Computed values

1. gas-phase reaction Co(EtCp)2 → Co + [CH3][CH2][C]1[CH][CH][CH]([CH]2[CH][CH][CH][C]2[CH2][CH3])[CH]1: ωB97M-V//PBE0-D3(BJ) (remark: this method missed its lab check on main-group barriers; the saddle lies below the separated products; spin-contaminated; a ground state's spin is unsure; a bond opens before this saddle, over an unknown barrier; the products need a change of spin) ΔH‡_298 (single step) 296.6 kJ mol⁻¹
2. gas-phase protolysis Rh(cod)Cp + N2H4 → Rh(NH2NH)(cod) + CpH, cod: 1,5-cyclooctadiene: ωB97M-V//ωB97X-D3(BJ) (remark: this method missed its lab check on activation energies) Δ‡H at 298 K (singlet PES, referenced to separated reactants) 133.3 kJ mol⁻¹
3. the gas-phase oxidative addition Ru(dmbd)(CO)2 + NH3 → RuH(dmbd)(NH2)(CO)2, dmbd: 2,3-dimethylbutadiene: PBE0-D3(BJ)//ωB97X-D3(BJ) (remark: the same calculation in ωB97M-V missed its lab check on activation energies) Δ‡H at 298 K (singlet PES, referenced to separated reactants) 75.2 kJ mol⁻¹
4. gas-phase reaction NbI5 + H2O → NbI4(OH) + HI: ωB97M-V//PBE0-D3(BJ) (remark: not checked against measurements; the barrier from the reactants' complex may be much higher) enthalpy of activation at 298 K (one step, relative to separated reactants) 24.0 kJ mol⁻¹, one-step Gibbs activation energy at 298 K and 1 bar with respect to the free reactants 67 kJ mol⁻¹, one-step Gibbs activation energy at 500 K and 1 bar with respect to the free reactants 98 kJ mol⁻¹, one-step Gibbs activation energy at 700 K and 1 bar with respect to the free reactants 128 kJ mol⁻¹